Calculated properties

GGA-PBEsol gives a (100)-oriented NbSiAs surface in P4/nmm (3.5 Å film) a N(E) within ~0.2 eV of E_F of 0.768 states/eV per atom.
optB86b-vdW gives the (100) surface of tetragonal CsO2 in I4/mmm (6.7 Å film) a N(E) within ~0.2 eV of E_F of 2.330 states/eV per atom.
GGA-PBEsol predicts that a (001)-oriented Ta₄GaSe₈ surface in F4̄3m (10.3 Å film) has a N(E) within ~0.2 eV of E_F of 0.352 states/eV per atom.
optB86b-vdW gives NbTiN₂ in I4₁/amd a N(E) within ~0.2 eV of E_F of 0.462 states/eV per atom.